Within r2SCAN ΔSCF on r2SCAN+rVV10 geometries, a Y atom (in C10H10Y; bonded to 10 C, and to 2 O of the surface) of the adsorbed product of the step O-H* + YCp3 → O-Y(C5H5)2* + CpH on OH-terminated α-cristobalite SiO<sub>2</sub>(101) bearing 4.9 single Si–OH groups per square nanometer (θ = 0.61 nm⁻²) (remark: its lab check passed, but had no case like this; its calibration, in a metal, may not carry over; the product may have lower forms; less sure for a transition metal in a compound) is found to have an Y 3d5/2 BE (vs. E<sub>vac</sub> of the adsorbate-free surface, one-point calibration to experiment) of 162.35 eV.
A surface Y atom (bonded to 5 O, and to C of the adsorbate; 0.9 Å below the adsorbate-free surface's top heavy atom) beside reacted SiMe3Cl (split into C3H9Si (on O and Y) and Cl (on Y)) on bare bixbyite Y2O3(111) (coverage 0.52 per nm²) was studied in r2SCAN ΔSCF on r2SCAN+rVV10 geometries (remark: its lab check passed, but had no case like this; its calibration, in a metal, may not carry over; other products may be lower; less sure for a transition metal in a compound), where its Y 3d5/2 BE (vs. E<sub>vac</sub> of the adsorbate-free surface, one-point calibration to experiment) equals 161.16 eV.